[r²SCAN] Mo2 Re1 Te6 (C2/m, No. 12): calculated band gap = 0.00 eV
[GGA-PBEsol] Mo3 W2 (C2/m, No. 12): calculated band gap = 0.00 eV